DFT results

Q: What does r2SCAN meta-GGA give for an O atom (bonded to 1 Ga and 2 Zn; 3.24 Å from the defect) at interstitial H (charge +1; as a hydroxyl; nearest metals In at 2.5 Å, Ga at 2.6 Å, Ga at 2.7 Å, Zn at 2.7 Å and In at 3.0 Å) in amorphous InGaZnO4 (remark: not checked against measurements; a learned potential made the glass; without the cell's charged background, about 0.2 eV higher per unit of positive charge; with the core hole its sign may differ)?
A: The initial-state ΔBE(O 1s) vs. the O mean in the defect-free film is -0.10 eV and the initial-state chemical shift of the O 1s XPS binding energy from the same atom's defect-free value is 0.08 eV.

Q: What does r2SCAN meta-GGA give for an O atom (bonded to 1 In and 2 Ga; 2.84 Å from the defect) at an O vacancy holding one H (charge +1; as H on metal; the missing O was bonded to 3 In and 1 Zn; nearest metals In at 1.9 Å, In at 2.2 Å, In at 2.3 Å, Ga at 3.5 Å and Zn at 3.5 Å) in amorphous In-Ga-Zn oxide (In:Ga:Zn = 2:1:1) (remark: not checked against measurements; a learned potential made the glass; includes a lasting rearrangement of the glass; without the cell's charged background, about 0.2 eV higher per unit of positive charge; with the core hole its sign may differ)?
A: The initial-state ΔBE(O 1s) vs. the O mean in the defect-free film is 0.11 eV and the initial-state chemical shift of the O 1s XPS binding energy from the same atom's defect-free value is 0.22 eV.

Q: What does r2SCAN meta-GGA give for an O atom (bonded to 2 In and 1 Ga; 2.82 Å from the defect) at an O vacancy holding one H (charge +1; as H on metal; the missing O was bonded to 3 In; nearest metals In at 1.9 Å, In at 2.2 Å, In at 2.8 Å, In at 3.3 Å and In at 3.6 Å) in amorphous In-Ga-Zn oxide (In:Ga:Zn = 10:1:1) (remark: not checked against measurements; a learned potential made the glass; without the cell's charged background, about 0.2 eV higher per unit of positive charge; with the core hole its sign may differ)?
A: The initial-state ΔBE(O 1s) vs. the O mean in the defect-free film is 0.21 eV and the initial-state chemical shift of the O 1s XPS binding energy from the same atom's defect-free value is 0.06 eV.

Task: estimate the r2SCAN meta-GGA result for an O atom (bonded to 3 In and 1 Zn; 2.46 Å from the defect) at an O vacancy holding two H (charge +2; as one H on metal and a hydroxyl; the missing O was bonded to 3 In and 1 Ga; nearest metals In at 2.2 Å, In at 2.2 Å, In at 2.3 Å, Ga at 2.4 Å and In at 3.1 Å) in non-crystalline In–Ga–Zn oxide with [In]:[Ga]:[Zn] = 4:1:1 (remark: not checked against measurements; a learned potential made the glass; without the cell's charged background, about 0.2 eV higher per unit of positive charge; with the core hole its sign may differ).
Answer: initial-state ΔBE(O 1s) vs. the O mean in the defect-free film 0.28 eV and initial-state chemical shift of the O 1s XPS binding energy from the same atom's defect-free value 0.05 eV

Task: estimate the r2SCAN meta-GGA result for an O atom (bonded to 1 In, 1 Ga and 1 Zn; 2.79 Å from the defect) at an O vacancy holding one H (charge -1; as H on metal; the missing O was bonded to 2 In, 1 Ga and 1 Zn; nearest metals In at 2.1 Å, Zn at 2.1 Å, Ga at 2.1 Å, In at 2.2 Å and Zn at 3.3 Å) in non-crystalline In–Ga–Zn oxide with [In]:[Ga]:[Zn] = 2:1:3 (remark: not checked against measurements; a learned potential made the glass; metals trap two of the electrons, and in HSE06 such forms are almost never as stable as charge +1; includes a lasting rearrangement of the glass; without the cell's charged background, about 0.2 eV higher per unit of positive charge; with the core hole its sign may differ).
Answer: initial-state ΔBE(O 1s) vs. the O mean in the defect-free film 0.09 eV and initial-state chemical shift of the O 1s XPS binding energy from the same atom's defect-free value 0.18 eV

Q: What does r2SCAN meta-GGA give for an O atom (bonded to 2 In and 1 Zn; 2.78 Å from the defect) at interstitial H (charge -1; as H on metal; nearest metals In at 1.8 Å, In at 1.9 Å, Zn at 2.2 Å, Zn at 2.9 Å and Zn at 3.2 Å) in non-crystalline In–Ga–Zn oxide with [In]:[Ga]:[Zn] = 1:1:2 (remark: not checked against measurements; a learned potential made the glass; usually not the lowest form at this charge; includes a lasting rearrangement of the glass; without the cell's charged background, about 0.2 eV higher per unit of positive charge; with the core hole its sign may differ)?
A: The initial-state ΔBE(O 1s) vs. the O mean in the defect-free film is -0.62 eV and the initial-state chemical shift of the O 1s XPS binding energy from the same atom's defect-free value is -0.19 eV.

Q: What does r2SCAN meta-GGA give for an O atom (bonded to 3 Ga; 2.65 Å from the defect) at interstitial H (charge -1; as H on metal; nearest metals Ga at 1.6 Å, Ga at 2.0 Å, Ga at 2.7 Å, Ga at 2.8 Å and Ga at 3.2 Å) in Ga<sub>2</sub>O<sub>3</sub> (amorphous) (remark: not checked against measurements; a learned potential made the glass; usually not the lowest form at this charge; without the cell's charged background, about 0.2 eV higher per unit of positive charge; with the core hole its sign may differ)?
A: The initial-state ΔBE(O 1s) vs. the O mean in the defect-free film is 0.26 eV and the initial-state chemical shift of the O 1s XPS binding energy from the same atom's defect-free value is -0.15 eV.

Q: What does r2SCAN meta-GGA give for an O atom (bonded to 2 In and 2 Zn; 3.01 Å from the defect) at an O vacancy holding one H (charge -1; as H on metal; the missing O was bonded to 1 In and 3 Zn; nearest metals Zn at 1.6 Å, Zn at 1.8 Å, In at 2.0 Å, Zn at 2.2 Å and Zn at 3.1 Å) in non-crystalline In–Ga–Zn oxide with [In]:[Ga]:[Zn] = 5:1:6 (remark: not checked against measurements; a learned potential made the glass; it may ionize in a larger cell; metals trap two of the electrons, and in HSE06 such forms are almost never as stable as charge +1; without the cell's charged background, about 0.2 eV higher per unit of positive charge; with the core hole its sign may differ)?
A: The initial-state ΔBE(O 1s) vs. the O mean in the defect-free film is -0.26 eV and the initial-state chemical shift of the O 1s XPS binding energy from the same atom's defect-free value is 0.00 eV.

Task: estimate the r2SCAN meta-GGA result for an O atom (bonded to 2 In and 2 Zn; 3.25 Å from the defect) at interstitial H (charge -1; as H on metal; nearest metals Zn at 1.6 Å, In at 1.9 Å, In at 2.4 Å, In at 3.1 Å and In at 3.2 Å) in non-crystalline In–Ga–Zn oxide with [In]:[Ga]:[Zn] = 4:2:3 (remark: not checked against measurements; a learned potential made the glass; usually not the lowest form at this charge; includes a lasting rearrangement of the glass; without the cell's charged background, about 0.2 eV higher per unit of positive charge; with the core hole its sign may differ).
Answer: initial-state ΔBE(O 1s) vs. the O mean in the defect-free film -0.20 eV and initial-state chemical shift of the O 1s XPS binding energy from the same atom's defect-free value 0.34 eV

Q: What does r2SCAN meta-GGA give for an O atom (bonded to 2 In and 2 Zn; 2.85 Å from the defect) at an O vacancy (charge +2; the missing O was bonded to 1 In and 3 Zn; nearest metals In at 2.1 Å, Zn at 2.3 Å, Zn at 2.7 Å, Zn at 3.1 Å and Zn at 3.2 Å) in amorphous In-Zn-O with In:Zn = 1:3 (remark: not checked against measurements; a learned potential made the glass; without the cell's charged background, about 0.2 eV higher per unit of positive charge; with the core hole its sign may differ)?
A: The initial-state ΔBE(O 1s) vs. the O mean in the defect-free film is 0.14 eV and the initial-state chemical shift of the O 1s XPS binding energy from the same atom's defect-free value is 0.26 eV.

Task: estimate the r2SCAN meta-GGA result for an O atom (bonded to 2 In and 1 Ga; 3.36 Å from the defect) at interstitial H (charge -1; as a hydroxyl; nearest metals Ga at 2.4 Å, In at 2.6 Å, In at 2.7 Å, Zn at 3.3 Å and In at 3.6 Å) in non-crystalline In–Ga–Zn oxide with [In]:[Ga]:[Zn] = 3:1:2 (remark: not checked against measurements; a learned potential made the glass; it may ionize in a larger cell; metals trap two of the electrons, and in HSE06 such forms are almost never as stable as charge +1; without the cell's charged background, about 0.2 eV higher per unit of positive charge; with the core hole its sign may differ).
Answer: initial-state ΔBE(O 1s) vs. the O mean in the defect-free film -0.23 eV and initial-state chemical shift of the O 1s XPS binding energy from the same atom's defect-free value 0.12 eV

Q: What does r2SCAN meta-GGA give for an O atom (bonded to 2 Ga and 1 Zn; 1.76 Å from the defect) at interstitial H (charge -1; as a hydroxyl; nearest metals Zn at 2.5 Å, Zn at 2.5 Å, Zn at 2.6 Å, Zn at 2.8 Å and Zn at 3.0 Å) in amorphous In-Ga-Zn oxide (In:Ga:Zn = 1:3:6) (remark: not checked against measurements; a learned potential made the glass; it may ionize in a larger cell; metals trap two of the electrons, and in HSE06 such forms are almost never as stable as charge +1; without the cell's charged background, about 0.2 eV higher per unit of positive charge; with the core hole its sign may differ)?
A: The initial-state ΔBE(O 1s) vs. the O mean in the defect-free film is -0.30 eV and the initial-state chemical shift of the O 1s XPS binding energy from the same atom's defect-free value is 0.05 eV.

Q: What does r2SCAN meta-GGA give for an O atom (bonded to 2 In and 1 Ga; 2.77 Å from the defect) at an O vacancy holding one H (charge +1; as H on metal; the missing O was bonded to 2 In, 1 Ga and 1 Zn; nearest metals Ga at 1.7 Å, In at 2.1 Å, In at 2.6 Å, Zn at 2.6 Å and Ga at 3.7 Å) in non-crystalline In–Ga–Zn oxide with [In]:[Ga]:[Zn] = 1:3:2 (remark: not checked against measurements; a learned potential made the glass; without the cell's charged background, about 0.2 eV higher per unit of positive charge; with the core hole its sign may differ)?
A: The initial-state ΔBE(O 1s) vs. the O mean in the defect-free film is 0.10 eV and the initial-state chemical shift of the O 1s XPS binding energy from the same atom's defect-free value is 0.06 eV.

Task: estimate the r2SCAN meta-GGA result for an O atom (bonded to 1 In, 2 Ga and 1 Zn; to 2 Ga and 1 Zn without the defect; 2.57 Å from the defect) at an O vacancy holding two H (charge 0; as two H on metals; the missing O was bonded to 1 Ga and 3 Zn; nearest metals Zn at 1.7 Å, Zn at 1.9 Å, Zn at 1.9 Å, Ga at 2.4 Å and In at 3.5 Å) in non-crystalline In–Ga–Zn oxide with [In]:[Ga]:[Zn] = 1:2:1 (remark: not checked against measurements; a learned potential made the glass; includes a lasting rearrangement of the glass; with the core hole its sign may differ).
Answer: initial-state ΔBE(O 1s) vs. the O mean in the defect-free film -0.03 eV and initial-state chemical shift of the O 1s XPS binding energy from the same atom's defect-free value -0.03 eV

Task: estimate the r2SCAN meta-GGA result for an O atom (bonded to 1 In and 2 Ga; 2.69 Å from the defect) at an O vacancy holding one H (charge -1; as H on metal; the missing O was bonded to 3 In and 1 Ga; nearest metals Ga at 1.7 Å, In at 1.8 Å, In at 2.5 Å, Ga at 3.6 Å and Ga at 3.7 Å) in amorphous In-Ga-O with In:Ga = 1:1 (remark: not checked against measurements; a learned potential made the glass; metals trap two of the electrons, and in HSE06 such forms are almost never as stable as charge +1; without the cell's charged background, about 0.2 eV higher per unit of positive charge; with the core hole its sign may differ).
Answer: initial-state ΔBE(O 1s) vs. the O mean in the defect-free film 0.26 eV and initial-state chemical shift of the O 1s XPS binding energy from the same atom's defect-free value 0.26 eV

Task: estimate the r2SCAN meta-GGA result for an O atom (bonded to 1 In and 2 Ga; 2.88 Å from the defect) at an O vacancy (charge +2; the missing O was bonded to 2 In and 2 Ga; nearest metals In at 2.2 Å, Ga at 2.4 Å, In at 2.5 Å, Ga at 2.6 Å and Ga at 3.4 Å) in amorphous In-Ga-O with In:Ga = 3:1 (remark: not checked against measurements; a learned potential made the glass; includes a lasting rearrangement of the glass; without the cell's charged background, about 0.2 eV higher per unit of positive charge; with the core hole its sign may differ).
Answer: initial-state ΔBE(O 1s) vs. the O mean in the defect-free film 0.02 eV and initial-state chemical shift of the O 1s XPS binding energy from the same atom's defect-free value -0.16 eV